First-principles data

At the PET-OMat-S (machine-learned potential) level, In2Ir2O7 (space group Fd-3m) shows an atomic volume of 11.9 Å3/atom.
At the r2SCAN+D3(BJ) level, Sb substituting for P in Y4PSe2S (space group P2/m) (1 in 4) shows a substitution energy E_sub of 1.91 eV.